r²SCAN+rVV10 run on Sr2MgBiSb in Cmc21, temp. 600 K finished: median heat-carrier MFP = 10 nm, median vg (heat carriers) = 1.6 km s⁻¹, median lifetime of the phonons responsible for heat conduction = 5.7 ps